Computed values

formula & system & method & remark & result \\
\hline
a-InGaZnO4 obtained at a quenching rate of 270 K ps⁻¹ & O atom (bonded to 1 In and 2 Ga; 2.28 Å from the defect) at an O vacancy holding two H (charge +2; as one H on metal and a hydroxyl; the missing O was bonded to 1 In, 1 Ga and 2 Zn; nearest metals Ga at 1.8 Å, In at 2.1 Å, Zn at 2.4 Å, Zn at 2.5 Å and In at 3.5 Å) & DFT (r2SCAN) & such values missed their lab check; a learned potential made the glass; the sign means little, as η is near 1 & ¹⁷O quadrupole coupling C_Q (eQV_zz/h) 3.57 MHz; asymmetry parameter η of the electric field gradient tensor 0.91 \\
a-In–Ga–Zn–O with cation ratio In:Ga:Zn = 2:2:1 & O atom (bonded to 2 In and 2 Ga at 1.89 to 2.47 Å), defect-free, melt-quenched sample 4 & HSE06 on r²SCAN geometries & such values missed their lab check; a learned potential made the glass & ¹⁷O quadrupole coupling C_Q (eQV_zz/h) 3.16 MHz \\